Simulation summary

Compound & Symmetry & Case & Method & Calculated band gap E$_g$ [eV] \\
\hline
AlBN$_2$ & R3m & under uniaxial strain of +0.8% in the [0001] direction & M11 & 9.64 \\
BiGaO$_2$S & P4mm & - & DD-PBE0 & 2.30 \\
HfPt$_3$S$_3$Se$_5$ & Pm & - & HISS & 1.07 \\
CdHgSeTe & Pm & under uniaxial strain of -1.6% in the [001] direction & HSE & 0.47 \\
In$_4$AlP$_4$Sb & R3m & - & r2SCAN50 & 2.19 \\
SnZrCl6 & R-3 & -0.8% uniaxial strain along [0001] & HSE & 3.23 \\
WSi$_2$C$_3$ & Imm2 & - & r²SCAN & 0.00 \\
Sr2MgSe3 & Immm & - & RS-DDH & 3.36 \\